DFT results

When the reaction Ru(acac)3 → C15H20O6Ru* + H* (by C-H scission; Ru(acac)3 = tris(acetylacetonato)ruthenium) at a full inhibitor layer of (dimethylamino)trimethylsilane (bound by SiMe3(NMe2) → SiC5H14N* + ½ H2; 1.9 per nm²) on clean (0001) surface of ruthenium (1.57 nm² cell, gas at 10 Pa) is calculated with transition-state theory on r2SCAN+rVV10 (remark: not checked against measurements; an unconfirmed saddle; the inhibitors move aside, over an unknown barrier; with estimated vibrations), the Arrhenius activation energy for reaction from the adsorbed state (250 °C) is 0.64 eV, the log₁₀ of the Arrhenius prefactor for the surface reaction starting from the adsorbed state, in s⁻¹, at 250 °C is 9.0, the common logarithm of the forward reaction rate coefficient (per second, from the adsorbed state) at 250 °C is 2.8, the base-10 logarithm of the reverse rate coefficient in s⁻¹ at 250 °C is 4.2 and the lg of the reactive collision probability at the surface at 250 °C is -9.1. When the reaction O-H* + SiMe3(NMe2) → O-SiMe3* + HNMe2 (SiMe3(NMe2) = (dimethylamino)trimethylsilane) on amorphous Al2O3 with 7.2 OH per nm² (1.11 nm² cell) is calculated with optB88-vdW//r2SCAN+rVV10 (remark: not checked against measurements; one patch of a glass that a learned potential made; the slab has a lower form), the energy change of reaction from isolated reactants to adsorbed products is -2.04 eV and the gaseous product desorption energy is 0.94 eV. We ran r2SCAN+rVV10 on methoxo(methyl)bis(methylcyclopentadienyl)hafnium adsorbed on NH2/H-terminated Si(100)-(2×1) (one of each per dimer, all NH2 on the same side of the dimer row) (1.18 nm² cell) (remark: crowded by its periodic images) and found that its closest approach of the molecule's O to any surface H atom is 1.98 Å. When the reaction O-H* + ZrCp(NMe2)3 → O-Zr(C5H5)(NMe2)2* + HNMe2 (ZrCp(NMe2)3 = (cyclopentadienyl)tris(dimethylamido)zirconium) at a full inhibitor layer of (dimethylamino)trimethylsilane (bound by SiMe3(NMe2) + H* → SiC3H9* + C2H7N; 2.5 per nm²) on amorphous HfO2 with 6.7 OH per nm² (1.19 nm² cell) is calculated with ωB97M-V//r2SCAN+rVV10 (remark: not checked against measurements; a surface atom is drawn up, over an unknown barrier; one patch of a glass that a learned potential made), the energy change of reaction from isolated reactants to adsorbed products is 0.12 eV. We ran optB88-vdW//r2SCAN+rVV10 on the reaction N-H* + Ru(PhEt)(Et-chd) → N-Ru(PhEt)(Et-chd·H)* (Ru(PhEt)(Et-chd) = (1-ethyl-1,4-cyclohexadiene)(ethylbenzene)ruthenium) on a-Si2N2O with mixed termination (1.7 NH2 + 3.4 OH + 3.4 NH per nm²) (1.18 nm² cell) (remark: r2SCAN+rVV10 missed its lab check on barriers; a lower path may exist; its edge-sharing tetrahedra may be unusually reactive; one patch of a glass that a learned potential made; the slab has a lower form) and found that its energy barrier with respect to the adsorbed state is 1.73 eV and its transition-state energy referenced to the reactants at infinite separation is 0.56 eV. We ran optB88-vdW//r2SCAN+rVV10 on the reaction 2 PC4H10O3* → PC4H10O2* + PC4H9O3* + HO* at a full inhibitor layer of butylphosphonic acid (bound by BuPO3H2 → PC4H10O3* + ½ H2; 5.6 per nm²) on TiN (100), bare (1.78 nm² cell) (remark: r2SCAN+rVV10 missed its lab check on layers' densities and losses) and found that its kinetic barrier is 2.64 eV. We ran transition-state theory on r2SCAN+rVV10 on the reaction Ru(tmm)(CO)3 → Ru(tmm)(CO)2* + CO* (with further changes of bonds; Ru(tmm)(CO)3 = tricarbonyl(trimethylenemethane)ruthenium) on pristine Si–Co–Si trilayer-terminated CoSi2(111) (1.10 nm² cell, gas at 10 Pa) (remark: this method missed its lab check on sticking probabilities; a higher saddle may lie on the way; a lower path may exist; a lower, reacted state exists; includes a rearrangement of the surface; other bonds change too; the adsorbed molecule has a nearly broken bond; the product can fall back, so it assumes a further step that takes 1 s) and found that its log₁₀ of the net reaction rate per surface site (s⁻¹) at 150 °C, side reactions ignored is -0.6, its log₁₀ of the net reaction rate per surface site (s⁻¹) at 250 °C, side reactions ignored is 0.3, its log₁₀ of the net reaction rate per surface site (s⁻¹) at 350 °C, side reactions ignored is 0.4 and its log₁₀ of the net reaction rate per surface site (s⁻¹) at 450 °C, side reactions ignored is 0.4. When the reaction HfCl4 → HfCl3* + Cl* at a full inhibitor layer of (dimethylamino)dimethyl(3,3,3-trifluoropropyl)silane (bound by SiMe2(C2H4CF3)(NMe2) → SiC6H13NF3* + CH3*; 1.3 per nm²) on clean (110) surface of tungsten (1.48 nm² cell, gas at 10 Pa) is calculated with transition-state theory on r2SCAN+rVV10 (remark: not checked against measurements; the inhibitors move aside, over an unknown barrier; the product can fall back, so it assumes a further step that takes 1 s; with estimated vibrations), the log₁₀ of the net reaction rate per surface site (s⁻¹) at 150 °C, side reactions ignored is 0.5, the log₁₀ of the net reaction rate per surface site (s⁻¹) at 250 °C, side reactions ignored is 0.5 and the log₁₀ of the net reaction rate per surface site (s⁻¹) at 350 °C, side reactions ignored is 0.4. We ran transition-state theory on r2SCAN+rVV10 on the reaction [C6H7N]* + Ru(tmm)(CO)3 → [C6H7N]Ru(tmm)(CO)2* + CO (Ru(tmm)(CO)3 = tricarbonyl(trimethylenemethane)ruthenium) at a full inhibitor layer of aniline (bound by aniline → aniline*; 1.8 per nm²) on bare Pt(111) (1.67 nm² cell, gas at 10 Pa) (remark: not checked against measurements; the separated products may be too high; with estimated vibrations) and found that its log10 of the attempt frequency for desorption of the volatile product in s⁻¹ at 250 °C is 15.3. When the reaction HfCp2Cl2 → C10H9Cl2Hf* + H* (by C-H scission; HfCp2Cl2 = dichlorobis(cyclopentadienyl)hafnium) on clean (0001) surface of cobalt (0.84 nm² cell) is calculated with r2SCAN+rVV10 (remark: this method missed its lab check on barriers; crowded by its periodic images; the adsorbed molecule has a nearly broken bond), the energy barrier with respect to the adsorbed state is 0.66 eV. When H2 adsorbed on hydroxylated monoclinic ZrO2(-111), with 4.5 bridging OH per nm², carrying the product of O-H* + Ru(EtCp)(NC4H4) → O-Ru(EtCp)* + pyrrole (1.33 nm² cell) is calculated with r2SCAN+rVV10 (remark: not checked against measurements; the precursor's own reaction is doubtful), the E_ads of the molecule (negative = bound) is -0.20 eV. When the reaction Ru(EtCp)2 → C14H17Ru* + H* (by C-H scission, and then H2O leaves to the gas; Ru(EtCp)2 = bis(ethylcyclopentadienyl)ruthenium) at a full inhibitor layer of 3-hexyne (bound by hexyne + H* → C6H11*; 2.8 per nm²), less one molecule per cell, on wurtzite-structure (B4) CoO(0001) with 5.7 bridging OH per nm², standing in for the native oxide of cobalt (1.40 nm² cell) is calculated with r2SCAN+rVV10 (remark: not checked against measurements), the transition-state energy referenced to the reactants at infinite separation is 0.41 eV, the energy barrier with respect to the adsorbed state is 1.34 eV, the ETS(inhibited) − ETS(uninhibited), each at its best site is 0.31 eV, the energy change of reaction from isolated reactants to adsorbed products is 0.17 eV and the energy of the separated products relative to the separated reactants is 1.21 eV.